Calculated properties

In2PtY8 (C2/m) was studied in r2SCAN meta-GGA, where its shear modulus equals 21.4 GPa, its Young's modulus equals 56.6 GPa, its Poisson ratio equals 0.33, its density equals 5.96 g/cm³, its hydrostatic bulk modulus equals 53.5 GPa and its universal anisotropy index equals 2.5.

In2Cd2HgBr6 (P2/m) was studied in r2SCAN+rVV10, where its wavelength (dip in reflectance) equals 550 nm and its reflectance (dip in reflectance) equals 13 %.